Calculated properties

Compound	Symmetry	System	Theory	Remark	Result
gaseous SnMe2(CF3)	-	name: dimethyl(trifluoromethyl)tin	G0W0@ωB97X-D3(BJ)//ωB97X-D3(BJ)	not checked against measurements	binding energy of occupied level 13, counted from the highest, with levels of like energy grouped 15.3 eV; binding energy of occupied level 14, counted from the highest, with levels of like energy grouped 16.2 eV; binding energy of occupied level 15, counted from the highest, with levels of like energy grouped 18.8 eV; binding energy of occupied level 16, counted from the highest, with levels of like energy grouped 19.3 eV; binding energy of occupied level 17, counted from the highest, with levels of like energy grouped 22.5 eV; binding energy of occupied level 18, counted from the highest, with levels of like energy grouped 22.6 eV
O3 adsorbed on Rh(111) precovered with 1.9 (Cp) per nm²	-	1.57 nm² cell	r2SCAN+rVV10//rev-vdW-DF2	the same calculation in rev-vdW-DF2 missed its lab check on clean surfaces; the energy of spin polarization is rev-vdW-DF2's; includes a transfer of charge that depends on the cell, and is probably overstated; an adsorbed state may be short-lived; only a state on top of the layer, and a chemisorbed one may have been missed; it may split as it lands; the slab's lower magnetic state isn't used	adsorption energy E_ads (negative = bound) -0.92 eV
a free-standing (0001) film of 4 cation layers cut from hexagonal (P-3m1) La2O3	-	indexed on a 3.9 × 3.9 × 6.1 Å cell, 2×2 cell, with 3 × (O replaced by NH) on each face per 53 Å² cell	r2SCAN+rVV10	not checked against measurements	average Bader charge per cation in cation layer 1 from each surface, both sides averaged 2.02 e; average Bader charge per cation in cation layer 2 from each surface, both sides averaged 2.08 e
(2×1) O overlayer of 0.5 ML coverage on Mo(110), O in threefold hollows	-	one impact of a neutral 25 eV Kr atom, incident along the normal, aimed at a point 0.1 Å from the highest Mo atom, on a line that passes 1.77 Å from O 1.1 Å above the top and 1.78 Å from O 1.1 Å above the top, slab at 0 K, depths below the host's highest atom, negative above it	r2SCAN molecular dynamics	one trajectory, not a mean	potential energy change ΔV at 249.2 fs along the trajectory 7.04 eV; potential energy change ΔV at 375.2 fs along the trajectory 9.91 eV
splitting of chemisorbed CHNH into adsorbed CNH and a hydrogen adatom on Al-terminated NiAl(100)	-	-	r2SCAN+rVV10//rev-vdW-DF2	not checked against measurements	reaction energy for separately adsorbed reactants and products 0.48 eV
ordered Hf0.5Zr0.5O2	Pc, monoclinic	Ga(Hf)-V(O) complex, polar orthorhombic phase, Hf and Zr in alternate (001) planes, charge +2, spin 1/2, on the O site with 2 Hf and 1 Zr at a mean 2.11 Å, about C1 symmetry, nucleus: O with 1 Hf at 2.07 Å, 2 Zr at 2.07 to 2.19 Å and 1 Ga at 2.37 Å, 2.71 Å from the atom with the most spin	HSE06	-	smallest-magnitude principal value of the ¹⁷O hyperfine tensor -2.51 MHz; intermediate-magnitude principal value of the ¹⁷O hyperfine tensor -2.59 MHz; largest-magnitude principal value of the ¹⁷O hyperfine tensor -20.6 MHz; core contribution to the ¹⁷O Fermi contact term 4.75 MHz
α-GaN	-	Zn(Ga)-F(i) complex, in its lowest form at each charge	HSE06	not checked against measurements	acceptor ionization energy (0/-) 1.34 eV; pressure coefficient of ε(0/-1) − E_V 0 meV/GPa; pressure coefficient of E_C − ε(0/-1) 38 meV/GPa
amorphous indium-zinc oxide (1:1 In:Zn)	-	O atom (neighbours Zn at 1.85 Å (which has 3 O), Zn at 2.01 Å (4 O), Zn at 2.07 Å (4 O), In at 2.09 Å (5 O); 3.67 Å from the defect) at an O vacancy (charge +2; the missing O was bonded to 1 In and 2 Zn; nearest metals Zn at 2.0 Å, In at 2.1 Å, Zn at 2.4 Å, Zn at 3.4 Å and Zn at 3.4 Å)	LAK ΔSCF on r2SCAN geometries	not checked against measurements; a learned potential made the glass; includes a lasting rearrangement of the glass; without the cell's charged background, about 0.2 eV higher per unit of positive charge	ΔE_B(O 1s) with respect to the pristine-film O average 0.64 eV
reactant complex of the gas-phase insertion TaH3Cp2 + GeH2 → TaH2(GeH3)Cp2	-	singlet	PW6B95-D3(BJ)//ωB97X-D3(BJ)	not checked against measurements	H − H(separated reactants) at 298 K -100.4 kJ mol⁻¹
amorphous gallium-zinc oxide (1:5 Ga:Zn)	-	Ga atom (bonded to 4 O; 3.97 Å from the defect) at interstitial H (charge -1; as H on metal; nearest metals Zn at 1.7 Å, Zn at 1.8 Å, Zn at 2.8 Å, Zn at 3.3 Å and Zn at 3.4 Å)	r2SCAN	not checked against measurements; a learned potential made the glass; usually not the lowest form at this charge; without the cell's charged background, about 0.2 eV higher per unit of positive charge; with the core hole its sign may differ	Ga 1s BE shift (initial state only) vs. mean Ga BE of the defect-free film -0.42 eV; change in the atom's initial-state Ga 1s binding energy on introducing the defect -0.32 eV
amorphous mixed oxide of indium, gallium and zinc in the atomic proportions 1:2:1	-	Ga atom (with a share of the trapped electrons; neighbours O at 1.89, 1.97 and 2.02 Å; H at 2.05 Å; nearest metal Ga at 2.40 Å; 1.69 Å from the defect) at an O vacancy holding one H (charge -1; as H on metal; the missing O was bonded to 1 In and 2 Ga; nearest metals Ga at 1.7 Å, Ga at 2.1 Å, Ga at 2.5 Å, In at 3.2 Å and In at 3.4 Å)	LAK ΔSCF on r2SCAN geometries	not checked against measurements; a learned potential made the glass; metals trap two of the electrons, and in HSE06 such forms are almost never as stable as charge +1; includes a lasting rearrangement of the glass; without the cell's charged background, about 0.2 eV higher per unit of positive charge	ΔE_B(Ga 2p) with respect to the pristine-film Ga average -0.53 eV
aqueous [Cu(C6H8N3O2)(H2O)4]⁺	-	octahedral, doublet, ligand bound by 1 amine N and 1 ring N, protonated at ring N; ligand, in any protonation state: L-histidinate	ωB97M-V/SMD//B3LYP-D4 with 12 explicit outer waters	-	total IAO charge of the explicit outer hydration shell 0.08 e
substrate-free film with 6 layers of cations cut parallel to (-201) from a theta-phase Al2O3 crystal (C2/m)	-	indexed on a 11.8 × 2.9 × 5.6 Å cell, 2×1 cell, with 2 HF taken up on each face per 41 Å² cell	r2SCAN+rVV10	the same calculation in HSE06 missed its lab check; sensitive to the arrangement of H; the k-mesh can miss a band edge	bulk-referenced ionization potential (average of the two surfaces) 6.51 eV
an extra W atom in organosilicate glass (SiCOH) with CH2 as a quarter of its bridges	-	charge +1, Fermi level at mid-gap, mean over cells' lowest sites	HSE06 on r2SCAN geometries	not checked against measurements; the glass is a bond-switching model	solution energy relative to an isolated W atom -1.98 eV
cation-anion co-doped HfO2 (La on 6.25% of metal sites, H on 3.12% of anion sites) in the antipolar orthorhombic Pbca phase	-	stress-free, one quasi-random Hf30La2O62H2 cell	HSE06 on r2SCAN+rVV10 geometries	not checked against measurements	offset of the highest occupied level from that of the polar Pca2_1 phase, aligned at the anions -0.02 eV; conduction band edge relative to that of the polar Pca21 phase, with levels aligned at the anions -0.12 eV
the reaction SiH3N(CH3)2* → N(CH3)2* + SiH3* on Ni-terminated δ-Ni2Si(100) (axes b < a < c) precovered with 2.9 PF3 per nm²	-	1.05 nm² cell	r2SCAN+rVV10//rev-vdW-DF2	the same calculation in rev-vdW-DF2 missed its lab check on clean surfaces' barriers; the layer rearranges into a higher form than its reference, and a lower one may exist; an adsorbed state may be short-lived; it may split as it lands	transition-state energy relative to the adsorbed reactant 0.75 eV
the reaction Ni(CH2CHCH2)2* → Ni(CH2CHCH2)(CH2CHCH)* + H* on Ni/Si-terminated NiSi(010) (axes b < a < c)	-	-	optB88-vdW//rev-vdW-DF2	the same calculation in rev-vdW-DF2 missed its lab check	transition-state energy relative to the adsorbed reactant 1.06 eV; transition-state energy relative to the gas-phase reactant -2.30 eV
a-As2Se3	-	reaction As-As + HCl → As-Cl + H-As of one molecule with one As-As bond, at one 2.48 Å bond picked as typical, with the attacked As bonded to 2 Se and 1 As, and the leaving As to 2 Se and 1 As at angles of 97° and 102° to the bond	r2SCAN on r2SCAN+rVV10 geometries	not checked against measurements; a learned potential made the glass	reactant complex energy with respect to the isolated molecule and the empty glass 0.08 eV
zinc-blende GaAs	F-43m	B on Ga's site next to Ga on As's site, charge -1, spin 1/2, about Cs symmetry, nucleus: As with 4 Ga at 2.45 to 2.51 Å, 3.95 Å from the atom with the most spin, mean of 2 alike	r2SCAN on HSE06 geometries	the isotropic part lacks core polarization; in a test radical the isotropic part was over 25% off the all-electron value	⁷⁵As isotropic hfcc 107 MHz; ⁷⁵As anisotropic HFCC (A∥ − A_iso)/2 27.4 MHz
polar Pca2_1 HfO2(111) slab between the (0001) faces of two ruthenium electrodes shorted together	-	6 cation planes thick, hcp Ru strained to fit the film, abrupt single-domain model, polarization counted from cubic fluorite, with 1/2 O removed and 1/2 N added for each outermost cation at its top interface, at the top electrode	TASK on r2SCAN+rVV10 geometries	the same calculation in r2SCAN+rVV10 missed its lab check; includes any change in the interface's bonding	ferroelectric modulation of the electron barrier height (polarisation away from minus towards the electrode) 0.12 eV
amorphous In-Zn oxide (In:Zn = 1:2)	-	Zn atom (bonded to 3 O and 1 H; to 4 O without the defect; 1.94 Å from the defect) at an O vacancy holding two H (charge +2; as one H on metal and a hydroxyl; the missing O was bonded to 1 In and 3 Zn; nearest metals Zn at 1.9 Å, Zn at 2.0 Å, In at 2.2 Å, Zn at 2.2 Å and Zn at 2.8 Å)	HSE06 on r2SCAN geometries	such values missed their lab check; a learned potential made the glass	⁶⁷Zn quadrupolar coupling constant C_Q 37.2 MHz
MoN	Pnma, orthorhombic	vacancy-assisted Y migration, on Mo's site, paired with a vacancy of Mo, axes b < c < a, rich limits set by the pure elements or spontaneous vacancies, ignoring other compounds	optB86b-vdW on r2SCAN geometries	the same calculation in r2SCAN missed its lab check; the perfect host can distort, which makes this less sure; a structure wasn't relaxed in its final electronic state; diffusion in real samples may be far faster	diffusion activation energy at the equilibrium vacancy concentration under Mo-rich conditions 3.72 eV; diffusion activation energy at the equilibrium vacancy concentration under N-rich conditions 2.65 eV
Si-I	-	Au(Si)-Sb(Si) complex, charge 0, spin 1, about C3v symmetry, nucleus: Sb with 3 Si at 2.52 to 2.53 Å and 1 Au at 2.62 Å, part of the defect, 2.62 Å from the atom with the most spin	PBEsol on HSE06 geometries	the ground state is unsure	¹²¹Sb quadrupolar coupling constant C_Q 255 MHz; N↑ − N↓ in the atom's Voronoi cell 0.020 electrons
slab model of the orthorhombic Pca21 ZrO2 (100) surface (free-standing, 6 cation layers)	-	polar axis c, 1×2 cell, bare, doped with 2 Lu for Zr and 1 O vacancy per 51 Å² cell, dopants in the outermost cation layer	LDA on r2SCAN+rVV10 geometries	the same calculation in r2SCAN+rVV10 missed its lab check; the doped film is only metastable; the doped film is only metastable with the dopants in the middle; includes a rearrangement of a face with the dopants in the middle	Lu segregation energy from the middle of the slab, negative values favourable -0.354 eV per Lu
amorphous mixed oxide of indium, gallium and zinc in the atomic proportions 1:3:2	-	O atom (bonded to 1 In and 2 Ga at 1.81 to 2.17 Å), defect-free, quenched sample 6	HSE06 on r2SCAN geometries	such values missed their lab check; a learned potential made the glass	oxygen-17 quadrupolar coupling C_Q 5.07 MHz
gas-phase dissociation Zn(allyl)2⁻ → Zn(allyl) + allyl⁻	-	-	ωB97M-V//ωB97X-D3(BJ)	not checked against measurements	ΔE_diss(0 K) 1.89 eV
bilayer of GaSe-type Ga2SeTe (Se-Ga-Ga-Te from the bottom) in AbbA CaaC stacking	-	sites lettered from the bottom, anions in capitals	HSE06 on r2SCAN+rVV10 geometries	not checked against measurements	E_v(Γ) vs. top-surface vacuum level -5.241 eV; contribution of layer 1 from the bottom to the valence band maximum 100 %; contribution of layer 2 from the bottom to the valence band maximum 0.00 %; E_CBM(Γ) − E_vac (top side) -3.545 eV; fraction of the CBM state localized on layer 1 from the bottom 19 %; fraction of the CBM state localized on layer 2 from the bottom 81 %
In0.5Ga0.5As(110) with an overlayer of Al2O3	-	added F atom (bonded to 1 Ga at 1.92 Å; 2.9 Å into the In0.5Ga0.5As from the interface) at an As dangling bond (backed by two Ga and one In) with added F (charge -2; 1.7 Å into the In0.5Ga0.5As from the interface) in a stack	PBEsol ΔSCF on HSE06 geometries	atoms' shifts narrowly missed their lab check; one small model of the interface; the alloy is an ordered stand-in; the passivant doesn't stay bonded at the defect; the defect has rebonded away from its first site	F 1s BE referenced to the In0.5Ga0.5As VBM (calibrated to a single experimental peak) 683.34 eV
amorphous In-Ga oxide (In:Ga = 3:1)	-	O atom (bonded to 3 In and 1 Ga at 1.89 to 2.37 Å), defect-free, quenched sample 7	HSE06 on r2SCAN geometries	such values missed their lab check; a learned potential made the glass	oxygen-17 quadrupolar coupling C_Q 4.24 MHz
polar orthorhombic HfO2	Pca21, orthorhombic	F(O)-La(Hf) complex, charge +1, spin 1/2, on the O site with 3 Hf at a mean 2.10 Å, about C1 symmetry, nucleus: Hf with 7 O at 2.03 to 2.26 Å, 4.01 Å from the atom with the most spin	DD-PBE0 on HSE06 geometries	a lower, rearranged state exists; the electron may be partly the host's own; the isotropic part lacks core polarization	isotropic hyperfine coupling constant of ¹⁷⁷Hf 13.7 MHz; axial part (A∥ − A_iso)/2 of the ¹⁷⁷Hf hyperfine tensor 5.10 MHz
orthorhombic Pca2_1 HfO2:Ca (3.12% of cation sites) with compensating vacancies on 1.56% and additional uncompensated vacancies on 1.56% of the O sites	-	stress-free, one quasi-random Hf31CaO62 cell	HSE06	not checked against measurements	unit-cell parameter a 5.245 Å; b-axis length 5.034 Å; c-axis lattice parameter 5.075 Å
an extra W atom in amorphous LaAlO3	-	mean over cells' lowest sites	r2SCAN	not checked against measurements; a learned potential made the glass	(6+/5+) defect level above the top of the valence band 1.79 eV; (5+/4+) defect level above the top of the valence band 1.87 eV; (4+/3+) defect level above the top of the valence band 2.43 eV; (3+/2+) defect level above the top of the valence band 2.86 eV; (2+/+) defect level above the top of the valence band 3.18 eV; (+/0) defect level above the top of the valence band 3.29 eV